compound  system  functional  remark  log10 k (s⁻¹) for barrier crossing from the adsorbed state, 100 °C  log10 k (s⁻¹) for barrier crossing from the adsorbed state, 200 °C  log10 k (s⁻¹) for barrier crossing from the adsorbed state, 300 °C  log10 k (s⁻¹) for barrier crossing from the adsorbed state, 400 °C
SiO₂(101) surface (α-cristobalite) bearing 4.9 OH/nm² as single silanols  reaction O-MoCl4* + BEt3 → O-MoEtCl3* + BEt2Cl (ligand swap with a co-reactant; following O-H* + MoCl5 → O-MoCl4* + HCl; the grafted Mo is bonded to one O of the surface), 1.63 nm² supercell  transition-state theory on HSE06-D3(BJ)//r²SCAN+rVV10 with a ωB97M-V cluster correction  not checked against measurements  -0.2  2.1  3.6  4.6
NH₂/NH-terminated β-Si₃N₄(101̄0) (4.5 NH₂ nm⁻², 4.5 NH nm⁻²)  reaction N-H* + Hf(NMe2)4 → N-Hf(NMe2)3* + HNMe2 (first ligand exchange), 1.32 nm² supercell  transition-state theory on rev-vdW-DF2//r²SCAN+rVV10  r2SCAN+rVV10 missed its lab check on barriers  10.2  10.7  11.1  11.3